First-principles data

bare Cu$_2$O(111) surface, surface O atom (bonded to 3 Cu, and to Hf of the adsorbate; 0.3 Å above the adsorbate-free surface's top heavy atom; one of 2 alike) beside the adsorbed product of the step HfCl4 → HfCl3* + Cl*, adsorption density 0.81 nm⁻²; r²SCAN+rVV10 (remark: another termination may be more stable; the surface is metastable, as it has a lower form; the product may have lower forms); min. O-Cu bond distance 1.93 Å; longest O–Cu bond 2.13 Å; surface–adsorbate O–Hf bond length 1.92 Å